monoclinic AuGeO$_6$Te (C2/c) / DFT (r2SCAN) / ⟨q$_{Bader}$⟩(Au) 1.09 e / ⟨q$_{Bader}$⟩(Ge) 2.53 e / ⟨q$_{Bader}$⟩(Te) 3.39 e / ⟨q$_{Bader}$⟩(O) -1.17 e
monoclinic BaNb$_2$O$_8$Sn (C2/m) / DFT (r2SCAN) / Bader volume averaged over Ba sites 26.4 Å3 / Bader volume averaged over Sn sites 9.7 Å3 / Bader volume averaged over Nb sites 11.9 Å3 / Bader volume averaged over O sites 18.0 Å3
rhombohedral AuCuMg₄Pd₂ (R3̄m, #166) / DFT (r2SCAN) / Pd 4d PDOS per atom integrated over occupied states 9.7 / occupied Pd 4d band center relative to the Fermi level -3.12 eV / Cu 3d PDOS per atom integrated over occupied states 9.9 / occupied Cu 3d band center relative to the Fermi level -3.01 eV / Au 5d PDOS per atom integrated over occupied states 9.8 / occupied Au 5d band center relative to the Fermi level -5.28 eV
rhombohedral HgI$_2$Sr (R$\bar{3}$m) / r²SCAN+rVV10 / NN Sr–I separation 3.27 Å / NN Hg–I separation 3.95 Å
monoclinic AsGe$_2$Te$_6$ (C2/c) / r²SCAN+rVV10 / elastic constant C$_{44}$ 9.6 GPa / elastic constant C$_{55}$ 12.8 GPa / elastic constant C$_{66}$ 24.4 GPa / elastic constant C$_{15}$ 11.7 GPa / elastic constant C$_{25}$ -0.6 GPa / elastic constant C$_{35}$ -2.4 GPa
monoclinic F$_8$Na$_2$Ni$_3$ (C2/m) / r²SCAN+U shifted to the HSE06 gap / long-wavelength limit of the optical refractive index n$_∞$ 1.45 / ion-clamped dielectric constant 2.10 / n at 589 nm 1.46 / birefringence in the long-wavelength limit 0.023 / birefringence Δn at 589 nm 0.024 / V$_d$ 73
tetragonal Ga$_5$In (P4/mmm) / DFT (r2SCAN) / hyperbolic window width 0.00 eV / avg. Im ε$_{inter}$ for λ from 800 to 2500 nm 57
tetragonal AsLi$_3$Pt$_2$ (I4$_1$/amd) / DFT (r2SCAN) / plasma frequency ω$_p$ 3.92 eV / rms band velocity at the Fermi level 5.73 ×10⁵ m/s / interconnect figure of merit ρλ 19.6 ×10⁻¹⁶ Ω m² / lowest free-carrier plasma energy 3.26 eV / largest principal plasma frequency 4.21 eV / resistivity × MFP along the best axis 16.7 ×10⁻¹⁶ Ω m²
tetragonal Ca$_5$Pd$_3$ (I4/mcm) / DFT (r2SCAN) / Pd 4d PDOS per atom integrated over occupied states 9.7 / occupied Pd 4d band center relative to the Fermi level -2.88 eV
orthorhombic CrHfMo (Imma) / DFT (r2SCAN) / DOS at E$_F$ with SOC 0.56 per eV per atom
monoclinic C$_4$H$_{12}$N$_6$ (P2$_1$/c) / r²SCAN+rVV10 / energy separation between the two highest valence bands 0.00 eV
tetragonal HfLaSn (P4/nmm) / DFT (r2SCAN) / La-site V$_{zz}$ -2.94 ×10²¹ V/m² / EFG asymmetry parameter η at the La site 0.00 / La quadrupolar coupling constant C$_Q$ (absolute value) 14.7 MHz / highest nuclear quadrupole resonance frequency of lanthanum 3.14 MHz / Hf-site V$_{zz}$ -0.40 ×10²¹ V/m² / EFG asymmetry parameter η at the Hf site 0.18